Calculations on the point defect Ni_Li in LiH3NI [P2_1] (1 in 12) with rVV10 yield a calculated gap between filled and empty levels of 0.420 eV.
Calculations on Te substituting for Sb in InGaPSb [P3m1] (1 in 9) with AM05 yield a calculated gap between filled and empty levels of 0.000 eV.
With r2SCAN, we obtain for Pb3SnS4 [Cmmm] a calculated gap between filled and empty levels of 0.118 eV.
With PBEsol, we obtain for Cd8S4SeTe3 [Cm] a calculated gap between filled and empty levels of 0.093 eV.